tetragonal rutile SnO2 | optB86b-vdW+SOC | computed energy band gap: 1.10 eV [experiment: band gap = 3.7 eV (n-type)]
CuAu-ordered Al0.5Ga0.5N, SL with (m, n) = (1, 1) | HSE06@PBE | computed energy band gap: 4.18 eV
ordered YSn0.5Ge0.5 (C2/m), SL with (m, n) = (4, 4) | HSE06 hybrid DFT | computed energy band gap: 0.00 eV
W4B3C3 (Amm2), SL with (m, n) = (1, 1) | WC | computed energy band gap: 0.00 eV
YLuAg2Te4 (P-3m1), SL with (m, n) = (1, 1) | B1WC | computed energy band gap: 1.32 eV
PbAt2, sheet, two layers, parallel, At over Pb | HISS+SOC | computed energy band gap: 1.18 eV
CsLaCdS3 (Cmcm) | HSE06 hybrid DFT | computed energy band gap: 3.52 eV
YNi2Ge2 (P4/nmm) | HSE06 hybrid DFT | computed energy band gap: 0.00 eV
In4AlBP2Bi4 (C222), 2 + 2 superlattice | vdW-DF-cx | computed energy band gap: 0.00 eV
NbTaGa (P63/mmc) | r2SCAN+rVV10 | computed energy band gap: 0.00 eV
ordered Zr0.5Ti0.5Te2 (C2/m) | vdW-DF2 | computed energy band gap: 0.00 eV
Rb2SrCaAsP (Pm), 2 + 2 superlattice | GGA-PBEsol | computed energy band gap: 1.16 eV